Simulation summary

At the HSE06@PBE level, ordered Sn<sub>0.25</sub>Ge<sub>0.25</sub>Si<sub>0.5</sub>O<sub>2</sub> [Pm] (biaxially strained by +1.5% in the (001) plane, cell otherwise fixed) shows a calculated VBM–CBM gap of 3.83 eV. At the HSE03 level, Cs4TiGeCl12 [R-3m] (at 4 GPa) shows a calculated VBM–CBM gap of 3.23 eV. According to HSE06@PBE, ordered ZnSi<sub>0.5</sub>Ge<sub>0.5</sub>N<sub>2</sub> [Pc] has a calculated VBM–CBM gap of 4.20 eV. According to HSE06@PBE, Sr<sub>2</sub>CaCl<sub>6</sub> [I4/mmm] (keeping the Ba<sub>2</sub>CaCl<sub>6</sub> lattice) has a calculated VBM–CBM gap of 4.91 eV.